First-principles data

* a-HfO2 (6.7 OH/nm²), reaction [C5H7O2]* + Hf(MeCp)2Me(OMe) → Me* + [C5H7O2]Hf(MeCp)2(OMe)* (Hf(MeCp)2Me(OMe) = methoxo(methyl)bis(methylcyclopentadienyl)hafnium) at a full inhibitor layer of acetylacetone (enol) (bound by Hacac + OH* → C5H7O2* + H2O; 3.3 per nm²), less one molecule per cell,, in-plane cell area 1.19 nm²: r2SCAN+rVV10 (remark: not checked against measurements; one patch of a glass that a learned potential made) apparent activation energy relative to the separated reactants 1.54 eV, transition-state energy relative to the adsorbed state 2.40 eV
* gaseous HfHCl2⁻, singlet, anion of: dichlorohydridohafnium: ωB97X-D3(BJ) vibrational zero-point energy 0.128 eV
* wurtzite-type ZnO(10-10), clean surface, ligand transfer O* + NbCl5 → O-NbCl4* + Cl*, which hands Cl to a top Zn atom (originally bonded to 3 O), 1.34 nm² slab cell: r2SCAN+rVV10 qTS(Zn) of the reacting atom (Bader) 1.26 e, qTS(O) of the reacting atom (Bader) -1.11 e, qTS(Nb) of the reacting atom (Bader) 2.56 e, qTS(Cl) of the reacting atom (Bader) -0.64 e
* acetylacetone (enol) adsorbed on α-cristobalite SiO2(101) with 4.9 single silanols per nm², adsorbed as the whole molecule, 0.61 per square nanometre: HSE06-D3//r2SCAN+rVV10 (remark: the same calculation in r2SCAN+rVV10 missed its lab check) binding energy to the surface (negative if bound) -1.06 eV
* MoO2Cl2* + H* -> MoO2Cl* + HCl* step on the Si-terminated tetragonal MoSi2(112) slab: harmonic transition-state theory on r2SCAN+rVV10//rev-vdW-DF2 (remark: the same calculation in rev-vdW-DF2 missed its lab check on barriers; a lower path, on which other bonds change too, may exist; only an estimate, as no saddle converged) log10 of the site-normalized forward rate constant in s⁻¹ at unit coverages, 200 °C -8.6, log10 of the site-normalized forward rate constant in s⁻¹ at unit coverages, 300 °C -4.7, log10 of the site-normalized forward rate constant in s⁻¹ at unit coverages, 400 °C -2.0
* gaseous GeHI, name: iodogermylene: ωB97M-V//ωB97X-D3(BJ) Ge 4p character of the excess-electron orbital in the relaxed anion 91 %, I 5p character of the excess-electron orbital in the relaxed anion 8 %, excess-electron orbital RMS radius (optimised anion) 2.0 Å
* an isolated pair of neutral C and Y atoms, lowest electronic state found, head-on collision, by centre-of-mass energy: scalar-relativistic Hartree-Fock (remark: not checked against measurements) apsis of the collision at 3000 eV 0.2489 Å
* the gas-phase reaction TaHCl4 → TaCl4 + H: a collision-limit estimate on ωB97M(2)//PBE0-D3(BJ) (remark: not checked against measurements) log10 k∞ (s⁻¹), upper bound, 200 °C -10.5, log10 k∞ (s⁻¹), upper bound, 300 °C -5.8, log10 k∞ (s⁻¹), upper bound, 400 °C -2.5
* aluminum nitride, Fe interstitial (Fe_i), charge state +1, 3 unpaired electrons: HSE06 (partly with r2SCAN force constants) + T-matrix (remark: not checked against measurements; the defect's scattering is probably a little low; a weak resonance can come from the cell's size; leaves out scattering by the defect's spin or reorientation) resonant frequency of phonon–defect scattering 5.0 THz
* aqueous [Cu(HSO4)(H2O)5]⁺, octahedral, doublet, ligand bound by 1 sulfuryl O, protonated at sulfuryl O; ligand, in any protonation state: sulfate: B3LYP-D4/C-PCM with no outer waters max. harmonic vib. freq. 3838 cm-1
* amorphous InGaZnO_x (In/Ga/Zn molar ratio 1/1/2), Ga atom (bonded to 4 O; 3.22 Å from the defect) at an O vacancy (charge 0; the missing O was bonded to 2 Ga and 1 Zn; nearest metals Ga at 1.5 Å, Ga at 1.8 Å, Ga at 3.2 Å, Zn at 3.3 Å and Zn at 3.4 Å): r²SCAN (remark: such values missed their lab check; a learned potential made the glass; includes a lasting rearrangement of the glass; the sign means little, as η is near 1) ⁷¹Ga NMR quadrupolar coupling parameter C_Q 14.3 MHz, electric field gradient asymmetry parameter 0.93
* intermediate of the gas-phase protolysis Ru(EtCp)(dmpd) + HI → Ru(EtCp)I + Hdmpd, singlet, whose only reacting bonds are the old Ru-C and the new H-C; Hdmpd: 2,4-dimethyl-1,3-pentadiene, dmpd: 2,4-dimethylpentadienyl: PW6B95-D3(BJ)//ωB97X-D3(BJ) (remark: not checked against measurements) enthalpy at 298 K with respect to the infinitely separated reactants -10.5 kJ mol⁻¹
* phosphorus-doped oxide (PSG) with 1 P per 8 Si (Si32P4O74 cell), reaction P=O + H2O → P(OH)-OH of one molecule with one P=O bond, at one 1.46 Å bond picked as typical, with the attacked P bonded to 4 O, and the double bond's O to 1 P, with the molecule beside it, before it reacts: r2SCAN+rVV10 (remark: the glass is a bond-switching model) attacked-P Bader charge 3.77 e, Bader charge of the double-bond O -1.48 e, net Bader charge on the reacting molecule's O -1.27 e, Bader charge of the transferred hydrogen 0.62 e
* C2H6 adsorbed on the Al/Ni termination of NiAl(110): r2SCAN+rVV10//rev-vdW-DF2 (remark: the same calculation in rev-vdW-DF2 missed its lab check) ΔE_ads (negative for stable adsorption) -0.21 eV, reaction energy of formation from gaseous CH4 and gaseous H2 0.59 eV
* the (30-31)[1-210] symmetric tilt grain boundary in hcp Re: PBEsol (remark: not checked against measurements; may depend on the cell's size) W_sep (work of separation) 5.63 J/m^2
* gas-phase reaction Ge(OEt)2 → Ge(OH)(OEt) + C2H4: transition-state theory on ωB97M(2)//PBE0-D3(BJ) (remark: not checked against measurements) log10 k_uni (s⁻¹) in the high-pressure limit at 200 °C -16.0, log10 k_uni (s⁻¹) in the high-pressure limit at 300 °C -10.9, log10 k_uni (s⁻¹) in the high-pressure limit at 400 °C -7.2
* bare cobalt(0001), reaction Ru(tmm)(CO)3 → Ru(tmm)(CO)2* + CO* (Ru(tmm)(CO)3 = tricarbonyl(trimethylenemethane)ruthenium) at a full inhibitor layer of aniline (bound by aniline → C6H6N* + ½ H2; 2.0 per nm²), surface cell area 1.47 nm², p = 10 Pa: transition-state theory on optB88-vdW//r2SCAN+rVV10 (remark: not checked against measurements; from a constrained structure, not a true saddle; the inhibitors move aside, over an unknown barrier; the top may be a constrained point on the way into the layer; with estimated vibrations) decadic logarithm of the rate coefficient in s⁻¹ for reaction out of the adsorbed state at 250 °C 5.9
* Zr2Cu (space group C2/m), r2SCAN structure, axes b < c < a: LAK ρ·λ (constant-MFP model, with ρ taken as 3/Tr σ) 16.2 ×10⁻¹⁶ Ω m²
* gas-phase reaction AuI → Au + I: PBE0-D3(BJ) Au-I bond distance to the departing ligand in the reactant complex 2.487 Å, sum of Wiberg-Mayer bond orders to the leaving ligand 0.97, relaxed force constant of the cleaved bond, before cleavage 199 N/m, QTAIM charge of the leaving ligand in the reactant -0.11 e, electronic dissociation energy to frozen fragments 253 kJ mol⁻¹
* wurtzite beryllium oxide (space group P6_3mc, hexagonal), In-for-Be substitution (In_Be), charge +1, defect conc. 1E20 cm-3, w/o free-carrier scattering: HSE06 (partly with r2SCAN force constants) + T-matrix and Boltzmann transport (remark: the same calculation in r2SCAN missed its lab check on dopants that give free carriers; the defect's scattering is probably a little low; from a small supercell, whose images affect the defect strongly) mean phonon relaxation rate due to defect scattering at 3 THz 130 ns⁻¹, mean phonon relaxation rate due to defect scattering at 4 THz 490 ns⁻¹, mean phonon relaxation rate due to defect scattering at 6 THz 71 ns⁻¹, mean phonon relaxation rate due to defect scattering at 8 THz 67 ns⁻¹, mean phonon relaxation rate due to defect scattering at 12 THz 99 ns⁻¹, mean phonon relaxation rate due to defect scattering at 16 THz 110 ns⁻¹
* reaction 5 Al(N(CH3)2)3(g) + Ti(N(CH3)2)2Cl2(g) → Al3Ti(s) + 2 AlCl(g) + 17 CH3NCH2(g) + 17/2 H2(g): optB88-vdW//rev-vdW-DF2 (remark: this method missed its lab check, putting depositions too far uphill) ZPE-uncorrected reaction energy (electronic energies only) 27.73 eV, reaction Gibbs energy at 200 °C with all gaseous species at partial pressures of 1 bar 9.35 eV, reaction Gibbs energy at 300 °C with all gaseous species at partial pressures of 1 bar 6.16 eV, reaction Gibbs energy at 400 °C with all gaseous species at partial pressures of 1 bar 2.96 eV
* F atom loss from gas-phase NbFCl2⁻ to give NbCl2⁻: ωB97M-V//ωB97X-D3(BJ) (remark: not checked against measurements; a ground state's spin is unsure) D(0 K) 6.13 eV
* monoclinic (P21/c) HfO2 with Co on 9.38% of the cation sites and compensating vacancies on 4.69% of the O sites, stress-free, one quasi-random Hf29Co3O61 cell: PBEsol (remark: not checked against measurements) short lattice constant of the pseudocubic cell 5.105 Å, pseudocubic lattice parameter bpc, with apc ≤ bpc ≤ cpc 5.124 Å, maximum pseudocubic lattice parameter 5.273 Å
* gas-phase dissociative electron attachment e⁻ + YCl2(OEt) → YCl2⁻ + OEt: CCSD(T)//ωB97X-D3(BJ) (remark: not checked against measurements; a structure keeps a stray imaginary mode) thermodynamic energy threshold E_thr at 0 K 3.52 eV